DFT results

r²SCAN predicts that SrAlIO6 in P-31c has an O c-axis RMS displacement at 298 K of 0.089 Å and an rms displacement of O perpendicular to c at 298 K of 0.081 Å.
r²SCAN predicts that CaMg$_2$MnS$_4$ in I4/mmm, #139 has a S c-axis RMS displacement at 298 K of 0.085 Å and an rms displacement of S perpendicular to c at 298 K of 0.091 Å.
r²SCAN+rVV10 predicts that Eu$_4$As$_2$O in I4/mmm, #139 has a Eu c-axis RMS displacement at 298 K of 0.114 Å, an rms displacement of Eu perpendicular to c at 298 K of 0.114 Å, an As c-axis RMS displacement at 298 K of 0.085 Å, an rms displacement of As perpendicular to c at 298 K of 0.105 Å, an O c-axis RMS displacement at 298 K of 0.197 Å and an rms displacement of O perpendicular to c at 298 K of 0.078 Å.
r²SCAN predicts that PdZrF$_6$ in R$\bar{3}$, #148 has a Pd c-axis RMS displacement at 298 K of 0.092 Å, an rms displacement of Pd perpendicular to c at 298 K of 0.107 Å, a Zr c-axis RMS displacement at 298 K of 0.090 Å, an rms displacement of Zr perpendicular to c at 298 K of 0.107 Å, a F c-axis RMS displacement at 298 K of 0.144 Å and an rms displacement of F perpendicular to c at 298 K of 0.146 Å.
r²SCAN+U gives Cs4Ni3F10 in Cmce an rms vibrational amplitude of Cs in the a direction at 298 K of 0.121 Å, an rms displacement of Cs along the b axis at 298 K of 0.123 Å, a Cs c-axis RMS displacement at 298 K of 0.144 Å, an rms vibrational amplitude of Ni in the a direction at 298 K of 0.096 Å, an rms displacement of Ni along the b axis at 298 K of 0.101 Å and a Ni c-axis RMS displacement at 298 K of 0.093 Å.
r²SCAN predicts that Sr$_2$Pd$_2$In in C2/c, #15 has an rms vibrational amplitude of Sr in the a direction at 298 K of 0.108 Å, an rms displacement of Sr along the b axis at 298 K of 0.107 Å, a Sr c-axis RMS displacement at 298 K of 0.114 Å, an rms vibrational amplitude of Pd in the a direction at 298 K of 0.115 Å, an rms displacement of Pd along the b axis at 298 K of 0.113 Å and a Pd c-axis RMS displacement at 298 K of 0.104 Å.
r²SCAN+U predicts that FeSn(PO$_4$)$_2$ in P2$_1$/m, #11 has an rms vibrational amplitude of Fe in the a direction at 298 K of 0.087 Å, an rms displacement of Fe along the b axis at 298 K of 0.085 Å, a Fe c-axis RMS displacement at 298 K of 0.085 Å, an rms vibrational amplitude of Sn in the a direction at 298 K of 0.068 Å, an rms displacement of Sn along the b axis at 298 K of 0.067 Å and a Sn c-axis RMS displacement at 298 K of 0.069 Å.
r²SCAN+U predicts that LaCoSeO$_6$ in P312, #149 has a La c-axis RMS displacement at 298 K of 0.062 Å, an rms displacement of La perpendicular to c at 298 K of 0.082 Å, a Co c-axis RMS displacement at 298 K of 0.067 Å, an rms displacement of Co perpendicular to c at 298 K of 0.056 Å, a Se c-axis RMS displacement at 298 K of 0.063 Å and an rms displacement of Se perpendicular to c at 298 K of 0.056 Å.
r²SCAN gives Hf$_2$S in P6$_3$/mmc, #194 a Hf c-axis RMS displacement at 298 K of 0.057 Å, an rms displacement of Hf perpendicular to c at 298 K of 0.064 Å, a S c-axis RMS displacement at 298 K of 0.066 Å and an rms displacement of S perpendicular to c at 298 K of 0.066 Å.
r²SCAN+rVV10 gives K$_3$CuS$_2$ in R$\bar{3}$c, #167 a K c-axis RMS displacement at 298 K of 0.165 Å, an rms displacement of K perpendicular to c at 298 K of 0.160 Å, a Cu c-axis RMS displacement at 298 K of 0.128 Å, an rms displacement of Cu perpendicular to c at 298 K of 0.150 Å, a S c-axis RMS displacement at 298 K of 0.128 Å and an rms displacement of S perpendicular to c at 298 K of 0.158 Å.
r²SCAN predicts that Ca2P2Se6 in P21/c has an rms vibrational amplitude of Se in the a direction at 298 K of 0.118 Å, an rms displacement of Se along the b axis at 298 K of 0.118 Å and a Se c-axis RMS displacement at 298 K of 0.120 Å.
r²SCAN predicts that Cu$_2$ScGaO$_4$ in P$\bar{3}$m1, #164 has an O c-axis RMS displacement at 298 K of 0.067 Å and an rms displacement of O perpendicular to c at 298 K of 0.078 Å.